First-principles data

Q: What does DD-PBE0 on HSE06 geometries give for a silicon monovacancy (V_Si) in zinc-blende SiGe (an ordered alloy, charge -3, spin 1/2, about C2v symmetry, nucleus: Ge with 4 Si at 2.40 to 2.41 Å, 4.16 Å from the atom with the most spin, mean of 4 alike) (remark: the isotropic part lacks core polarization)?
A: The isotropic ⁷³Ge hyperfine constant is -6.20 MHz and the ⁷³Ge axial hyperfine parameter b (defined by A∥ = a + 2b) is -0.99 MHz.